First-principles data

KRb3Zn2Se4 (space group Cm) / r2SCAN+D3(BJ) / enthalpy of mixing ΔH_mix from the Ibam end members K2ZnSe2 and Rb2ZnSe2 3.171 meV/atom